1. Cl6 Ga1 In2 Np1 [R3]: r2SCAN+rVV10 electron DOS effective mass 11 m₀, NC (300 K) 8.8e+20 per cm³, ΔE to next CB (same spin) 0.08 eV, energy offset to the CBM of the other spin channel 0.30 eV, mh* 30 m₀, hole density-of-states effective mass 9.8 m₀
2. O9 S2 Zn3 [P21/m]: r²SCAN electron DOS effective mass 0.46 m₀, NC (300 K) 7.8e+18 per cm³, energy of the next conduction band above the lowest one 1.81 eV, mh* 2.7 m₀, hole density-of-states effective mass 2.7 m₀, valence band effective density of states Nv at 300 K 1.1e+20 per cm³
3. B1 F1 H2 Mg3 O5 [Pm]: r²SCAN electron DOS effective mass 0.76 m₀, NC (300 K) 1.7e+19 per cm³, energy of the next conduction band above the lowest one 2.36 eV, mh* 48 m₀, hole density-of-states effective mass 25 m₀, valence band effective density of states Nv at 300 K 3.1e+21 per cm³
4. C17H11Cl2N3O [P-1]: r2SCAN+rVV10 electron DOS effective mass 7.6 m₀, NC (300 K) 5.2e+20 per cm³, energy of the next conduction band above the lowest one 0.02 eV, mh* 4.2 m₀, hole density-of-states effective mass 3.3 m₀, valence band effective density of states Nv at 300 K 1.5e+20 per cm³